La on Si's site with added H near the interface of nitrided SiO2 on the polar faces of 4H-SiC, 4H-SiC (0001) Si-face/SiO₂ after nitridation, interface 1, 2.9 Å into the 4H-SiC by HSE06 (remark: one site in one model; a broken-symmetry spin state; not checked against measurements) => defect level (+2/+1) above EV of 4H-SiC 0.00 eV